Calculated properties

According to DFT (r2SCAN), an O atom (bonded to 1 In, 2 Ga and 1 Zn; 2.75 Å from the defect) at interstitial H (charge -1; as H on metal; nearest metals Ga at 1.7 Å, Zn at 1.7 Å, Ga at 3.0 Å, In at 3.3 Å and Ga at 3.4 Å) in amorphous InGaZnO₄ (remark: such values missed their lab check; a learned potential made the glass; the structure isn't a minimum in HSE06; usually not the lowest form at this charge) has a nuclear quadrupole coupling constant C_Q of ¹⁷O of -3.08 MHz and an EFG asymmetry parameter η of 0.50.